| formula | symmetry | functional | remark | formation energy per atom [eV per atom] |
|---|---|---|---|---|
| rhombohedral Ru₃CaBa₂O₉ | R3̄m, #166 | SevenNet-l3i5 (machine-learned potential) | - | -1.7 |
| C6F4S4 | P21/c | r²SCAN+D3(BJ) | - | -0.3 |
| monoclinic CdSr₂Ba₃O₆ | C2, #5 | MACE-MPA-0+D3(BJ) (machine-learned potential) | - | -2.5 |
| tetragonal GaTlRb₂Cl₆ | P4/mmm, #123 | DFT (PBEsol) | - | -1.3 |
| rhombohedral Al₅GaInN₇ | R3m, #160 | r2SCAN meta-GGA | - | -1.2 |
| tetragonal NiAu₅As | P4/mmm, #123 | HSE06 hybrid DFT | doubtful: it includes the strain energy of another functional's geometry | 0.2 |
| tetragonal CuFr₂F₅ | P4/mmm, #123 | HSE06 hybrid DFT | doubtful: it includes the strain energy of another functional's geometry | -2.2 |
| rhombohedral InMoMg₂O₆ | R3, #146 | HSE06 hybrid DFT | - | -2.2 |
| tetragonal Al₄Ni₃Ru₂Nb | P4mm, #99 | r2SCAN meta-GGA | - | -0.6 |
| triclinic ordered FeCoSi₀.₂₅Ge₀.₇₅ | P1̄, #2 | DFT (PBEsol) | - | -0.2 |
| rhombohedral FeAlO₃ | R3c, #161 | HSE06 hybrid DFT | not the ground state; doubtful: it includes the strain energy of another functional's geometry | -2.4 |
| CoNiPt6 | I4/mmm | r2SCAN meta-GGA | - | -0.1 |
| Mn2Pd8Ga | C2/m | PET-OMat-S (machine-learned potential) | not the ground state | -0.3 |
| triclinic GaBi₂SbTe₆ | P1, #1 | HSE06 hybrid DFT | doubtful: it includes the strain energy of another functional's geometry | -0.2 |
| triclinic C₈H₂₄Cl₂CuN₄O₈ | P1̄, #2 | PBEsol+D3(BJ) | doubtful: it includes the strain energy of another functional's geometry | -0.3 |
| hexagonal Ga₃RuY₃Ge₂ | P6̄2m, #189 | optB88-vdW | - | -0.7 |